Calculated properties

When Y2NiAu3 [Pmm2] is calculated with r2SCAN meta-GGA, the formation energy per atom is -0.69 eV/atom.

We ran r2SCAN meta-GGA on orthorhombic Rh₈Sr₃B₆ [Fmmm] and found that its ω_p is 3.27 eV, its Fermi-surface rms average of v_F is 4.60 ×10⁵ m/s, its electrical resistivity times electron MFP is 22.2 ×10⁻¹⁶ Ω m², its lowest free-carrier plasma energy is 3.12 eV, its largest principal value of ω_p is 3.43 eV and its best-axis ρλ is 20.9 ×10⁻¹⁶ Ω m².

We ran r2SCAN meta-GGA on monoclinic Ga₃InPd [P2₁/m] and found that its formation energy per atom is -0.23 eV/atom.

When Sr3InGa [Cmcm] is calculated with r2SCAN meta-GGA (remark: metallic, and in good metals electrons carry most of the heat), the Pugh's ductility index (B/G) is 1.36, the longitudinal wave velocity is 3.32 km s⁻¹, the shear wave velocity is 2.02 km s⁻¹, the Debye sound velocity v_D is 2.23 km s⁻¹, the Debye temperature is 201 K and the minimal lattice thermal conductivity (k_min) is 0.37 W/(m K).

When orthorhombic RuCoCr₂ [Pmmm] is calculated with r2SCAN meta-GGA, the magnitude of e²qQ/h at the Ru site is 31.4 MHz and the highest pure quadrupole resonance frequency of ruthenium is 9.22 MHz.

We ran r2SCAN meta-GGA on orthorhombic Ir₄La₃P₄ [Immm] and found that its interband part of Im ε(ω) at a photon energy of 0.5 eV is 25, its interband part of Im ε(ω) at a photon energy of 0.75 eV is 18, its interband part of Im ε(ω) at a photon energy of 1 eV is 21, its interband part of Im ε(ω) at a photon energy of 1.25 eV is 19, its interband part of Im ε(ω) at a photon energy of 1.5 eV is 15 and its interband part of Im ε(ω) at a photon energy of 2 eV is 15.

We ran r2SCAN+rVV10 on monoclinic ZrCuAgTe₃ [C2/m] and found that its ∂E_g/∂p is -64.8 meV/GPa, its calculated change in band gap per unit volumetric strain is 2.66 eV, its calculated logarithmic volume derivative of the minimum direct bandgap is 2.23 eV and its bulk modulus of elasticity is 41.1 GPa.

When SiP [C2/m] is calculated with r2SCAN+rVV10, the hole effective mass along [100] is 0.33 m₀, the b-axis hole effective mass is 1.1 m₀ and the m_h* (⊥ ab plane) is 22 m₀.